Simulation summary

formula  system  functional  remark  result
Si0.5Ge0.5(100), with OH on each dimer's Si and H on its Ge, on alternate sides of the row  MoOCl4 adsorbed, 1.22 nm² cell  r2SCAN+rVV10  an electron probably moves on adsorption; one random arrangement of the alloy  d_min(Cl_molecule–H_surface) 2.21 Å; largest relative Mo–Cl bond length change (elongation) in the adsorbed molecule 4 %
amorphous MoO3 with 4.1 OH per nm² (a model of molybdenum's native oxide)  HfCl4 adsorbed on a full inhibitor layer of pyridine (bound by pyridine → C5H4N* + H*; 2.0 per nm²), 1.46 nm² cell  r2SCAN+rVV10  its electronic state is in doubt; one patch of a glass that a learned potential made  d_min(Cl_molecule–H_surface) 2.05 Å; d_min(Hf_molecule–O_surface) 1.91 Å; h(Hf) of the precursor above the uppermost heavy atom of the unperturbed layer -1.0 Å; net Bader charge of the adsorbed molecule -0.25 e
amorphous WO3 with 4.1 × 10¹⁴ OH/cm² (model of W native oxide)  HfCl4 adsorbed on a full inhibitor layer of 3-hexyne (bound by hexyne + H* → C6H11*; 2.7 per nm²), less one molecule per cell,, simulation cell cross-section 1.46 nm²  r2SCAN+rVV10  one patch of a glass that a learned potential made; the adsorbed precursor has a lower state, perhaps behind a barrier  d_min(Cl_molecule–H_surface) 1.95 Å; d_min(Hf_molecule–O_surface) 2.22 Å; h(Hf) of the precursor above the uppermost heavy atom of the unperturbed layer -2.4 Å; net Bader charge of the adsorbed molecule -0.03 e
hydroxylated rutile SnO2(110), with 4.7 terminal OH and 4.7 bridging OH per nm²  HfCl4 adsorbed on a full inhibitor layer of (dimethylamino)trimethylsilane (bound by SiMe3(NMe2) + H* → SiC3H9* + C2H7N; 2.3 per nm²), less one molecule per cell,, simulation cell cross-section 1.29 nm²  r2SCAN+rVV10  sensitive to the slab's thickness  d_min(Cl_molecule–H_surface) 2.01 Å; d_min(Hf_molecule–O_surface) 2.17 Å; h(Hf) of the precursor above the uppermost heavy atom of the unperturbed layer -0.7 Å; net Bader charge of the adsorbed molecule -0.06 e